Within HSE, MgGeSbAs [Ama2] (ordered C2 structure with 58% unlike-atom pairs) (remark: doubtful: it includes the strain energy of another functional's geometry) is found to have an energy relative to the I212121 ordering of 63.97 meV per atom.